| crystal | space group | system | functional | remark | result |
|---|---|---|---|---|---|
| TiW2SiC4 | P3m1, No. 156 | - | PBEsol+DMFT | - | largest lasting moment of a d shell in the paramagnet 0.065 μB; largest instantaneous moment of a d shell 1.478 μB; mass enhancement of the quasiparticles 1.017 |
| VNaCl3 | P63/mmc, No. 194 | - | PBEsol+DMFT | not the ground state | largest lasting moment of a d shell in the paramagnet 2.944 μB; largest instantaneous moment of a d shell 3.024 μB |
| Ni4PtMn | Cmmm, No. 65 | uniaxial [100] strain of +1.5% | PBEsol+DMFT | - | largest lasting moment of a d shell in the paramagnet 3.706 μB; largest instantaneous moment of a d shell 3.844 μB |
| Mg2Ni3W | P4/mmm, No. 123 | - | PBEsol+DMFT | - | largest lasting moment of a d shell in the paramagnet 0.068 μB; largest instantaneous moment of a d shell 0.993 μB; mass enhancement of the quasiparticles 1.201 |
| W2V | I4/mmm, No. 139 | +3% shear deformation between [001] and [110] | PBEsol+DMFT | - | largest lasting moment of a d shell in the paramagnet 0.063 μB; largest instantaneous moment of a d shell 1.781 μB; mass enhancement of the quasiparticles 1.077 |
| W2CrSe4Te2 | P3m1 | - | PBEsol+DMFT | not the ground state | largest lasting moment of a d shell in the paramagnet 0.252 μB; largest instantaneous moment of a d shell 2.128 μB |
| Cr2CaAs2 | P-3m1, No. 164 | - | PBEsol+DMFT | not the ground state | largest lasting moment of a d shell in the paramagnet 3.862 μB; largest instantaneous moment of a d shell 4.047 μB |
| RhAs2 | P21/c, No. 14 | - | PBEsol+DMFT | - | largest lasting moment of a d shell in the paramagnet 0.000 μB; largest instantaneous moment of a d shell 1.196 μB |
| 1T-MoTe2 | - | - | PBEsol+DMFT | - | largest lasting moment of a d shell in the paramagnet 0.136 μB; largest instantaneous moment of a d shell 1.838 μB; mass enhancement of the quasiparticles 1.166 |
| FeO2 | P42nm, No. 102 | uniaxial [100] strain of -0.8% | PBEsol+DMFT | - | largest lasting moment of a d shell in the paramagnet 1.953 μB; largest instantaneous moment of a d shell 2.385 μB; mass enhancement of the quasiparticles 4.713 |
| AlPd2La | R-3m, No. 166 | - | PBEsol+DMFT | - | largest lasting moment of a d shell in the paramagnet 0.006 μB; largest instantaneous moment of a d shell 0.707 μB; mass enhancement of the quasiparticles 1.007 |
| NiHfSrAs2 | I-4m2, No. 119 | constrained to the SrTiNiAs2 lattice | PBEsol+DMFT | - | largest lasting moment of a d shell in the paramagnet 0.035 μB; largest instantaneous moment of a d shell 0.987 μB; mass enhancement of the quasiparticles 1.230 |
| ordered MnIn0.5Ga0.5 | P4/mmm, No. 123 | - | PBEsol+DMFT | - | largest lasting moment of a d shell in the paramagnet 2.783 μB; largest instantaneous moment of a d shell 3.123 μB |
| NiNbBaAs2 | I-4m2, No. 119 | - | PBEsol+DMFT | - | largest lasting moment of a d shell in the paramagnet 0.260 μB; largest instantaneous moment of a d shell 1.761 μB; mass enhancement of the quasiparticles 1.242 |
| IrCoRuW | Pmmm, No. 47 | - | PBEsol+DMFT | - | largest lasting moment of a d shell in the paramagnet 0.133 μB; largest instantaneous moment of a d shell 1.520 μB; mass enhancement of the quasiparticles 1.198 |
| InNi3 | P63/mmc, No. 194 | -2.4% strain along [1-100], no Poisson relaxation | PBEsol+DMFT | - | largest lasting moment of a d shell in the paramagnet 0.184 μB; largest instantaneous moment of a d shell 1.002 μB; mass enhancement of the quasiparticles 1.811 |